Computed values

YTeCl [P63mc], (11-20) surface, 4.2 Å film | PBEsol | E$_{vac}$ − E$_{CBM}$ 3.87 eV
(100) SnSi$_{2}$Ge$_{3}$ surface [I$\bar{4}$m2], 4.0 Å film, hydrogen-capped | PBEsol | E$_{vac}$ − E$_{CBM}$ 3.28 eV
(11$\bar{2}$0) ordered CdS$_{0.5}$Se$_{0.5}$ surface [R3m], 6.4 Å film | PBEsol | E$_{vac}$ − E$_{CBM}$ 4.14 eV
(11$\bar{2}$0) ordered Ga$_{0.4}$In$_{0.6}$As surface [R3m], 8.4 Å film | PBEsol | E$_{vac}$ − E$_{CBM}$ 3.98 eV
(11$\bar{2}$0) AlBN$_{2}$ surface [P3m1], 7.1 Å film | r2SCAN | E$_{vac}$ − E$_{CBM}$ 2.48 eV
magnesium silicon nitride (MgSiN$_{2}$) [P3m1], (11$\bar{2}$0) surface plane, 9.3 Å film | PBE | E$_{vac}$ − E$_{CBM}$ 2.98 eV
ScGaN2 [P3m1], (11-20) surface, 5.1 Å film | LDA | E$_{vac}$ − E$_{CBM}$ 3.28 eV
(001) anatase-type zirconium dioxide surface, 16.2 Å film | TPSS | E$_{vac}$ − E$_{CBM}$ 2.67 eV [measured: ZrO2 (phase not stated): electron affinity = 2.4 eV]
(11$\bar{2}$0) InBSb$_{2}$ surface [P3m1], 8.1 Å film | PBEsol | E$_{vac}$ − E$_{CBM}$ 4.34 eV
(11$\bar{2}$0) ordered Cd$_{0.5}$Zn$_{0.5}$O surface [P3m1], 8.4 Å film | PBEsol | E$_{vac}$ − E$_{CBM}$ 5.03 eV
δ-GaSe [P63mc], sheet, 2 layers | HSE06@PBE | E$_{vac}$ − E$_{CBM}$ 3.63 eV [measured: GaSe (phase not stated): electron affinity = 3.35 eV]
SrCd$_{2}$P$_{2}$, film with its surfaces parallel to the (0001) planes, about 15 Å thick (on the ordered crystal's own axes) | PBEsol | E$_{vac}$ − E$_{CBM}$ 3.66 eV
1T-HfSe2 [P-3m1], sheet, 2 layers | PBE | E$_{vac}$ − E$_{CBM}$ 4.99 eV
(111) fluorite-type lead(II) fluoride surface, 10.2 Å film | HSE06@PBE | E$_{vac}$ − E$_{CBM}$ 2.07 eV
(001) wolframite nickel tungstate surface, 4.9 Å film | r2SCAN | E$_{vac}$ − E$_{CBM}$ 5.33 eV
(11$\bar{2}$0) TlSbPBr surface [R3m], 6.0 Å film | LDA | E$_{vac}$ − E$_{CBM}$ 4.24 eV
wurtzite InP [P63mc], (11-20) surface, 4.2 Å film | r2SCAN | E$_{vac}$ − E$_{CBM}$ 3.50 eV [measured: InP (zincblende, F-43m): electron affinity = 4.35 eV (300 K)]
NaO3Cl [P21/m], (001) surface, 6.2 Å film | PBEsol | E$_{vac}$ − E$_{CBM}$ 1.38 eV
(10$\bar{1}$0) AlInO$_{3}$ surface [P6$_{3}$/mmc], 11.3 Å film | r2SCAN | E$_{vac}$ − E$_{CBM}$ 3.84 eV
(11$\bar{2}$0) ordered Cs$_{0.5}$Rb$_{0.5}$H surface [R$\bar{3}$m], 4.3 Å film | PBE+D4 | E$_{vac}$ − E$_{CBM}$ 0.81 eV
(110) ScGaAl$_{2}$N$_{4}$ surface [P4mm], 4.3 Å film | r2SCAN | E$_{vac}$ − E$_{CBM}$ 2.91 eV
(11$\bar{2}$0) PbCdSeTe surface [R3m], 6.4 Å film | r2SCAN | E$_{vac}$ − E$_{CBM}$ 3.18 eV
(110) rutile-type silica surface, 14.8 Å film | r2SCAN | E$_{vac}$ − E$_{CBM}$ 3.54 eV [measured: SiO2 (amorphous): electron affinity = 0.9 eV (300 K, approximate)]
(11$\bar{2}$0) CdBe$_{4}$S$_{3}$Se$_{2}$ surface [R3m], 7.2 Å film | r2SCAN | E$_{vac}$ − E$_{CBM}$ 3.12 eV
(001) diamond cubic silicon surface, 9.5 Å film, hydrogen-capped | HSE06 | E$_{vac}$ − E$_{CBM}$ 3.54 eV
MoSeS [P-3m1], sheet, 1 layer | rSCAN (remark: doubtful) | E$_{vac}$ − E$_{CBM}$ 3.76 eV
LuAlO3 [R3c], (11-20) surface, 5.2 Å film | PBE+D4 | E$_{vac}$ − E$_{CBM}$ 2.64 eV
ordered W$_{0.25}$Mo$_{0.75}$O$_{3}$ [Amm2], two-dimensional structure, 1 layer | PBE (remark: doubtful) | E$_{vac}$ − E$_{CBM}$ 8.05 eV
Al2CS [R3m], (11-20) surface, 8.7 Å film | HSE06@PBE | E$_{vac}$ − E$_{CBM}$ 3.73 eV
(100) WTiO$_{4}$ surface [Imm2], 6.0 Å film | PBEsol | E$_{vac}$ − E$_{CBM}$ 3.96 eV
ordered SnSe$_{1.25}$S$_{0.75}$ [Cm], two-dimensional structure, 2 layers | LDA (remark: doubtful) | E$_{vac}$ − E$_{CBM}$ 5.67 eV
GeSi3 [Pmn21], (100) surface, 3.9 Å film, hydrogen-capped | r2SCAN | E$_{vac}$ − E$_{CBM}$ 2.53 eV